Simulation summary

Crystal & Symmetry & Method & Mean Bader basin volume (Pd) [Å³] & Mean Bader basin volume (Cu) [Å³] & Mean Bader basin volume (Sb) [Å³] \\
\hline
palladium copper antimonide Pd8CuSb2 & Immm, No. 71 & r2SCAN meta-GGA & 16.5 & 11.8 & 16.5 \\